Computed values

| crystal | space group | method | result |
|---|---|---|---|
| TiW4 | P-1 | r²SCAN | lattice parameter a 2.766 Å; b lattice parameter 4.465 Å; unit cell dimension c 6.858 Å; ρ 16.41 g/cm3; nearest-neighbor distance averaged over all atoms 2.715 Å; mean interatomic distance between titanium and its 8 nearest neighbouring atoms 2.747 Å |
| tetragonal Mg₂SSe | P4̄m2, tetragonal | r²SCAN | lattice parameter a 4.100 Å; unit cell dimension c 5.787 Å; ρ 2.725 g/cm3; nearest-neighbor distance averaged over all atoms 2.488 Å |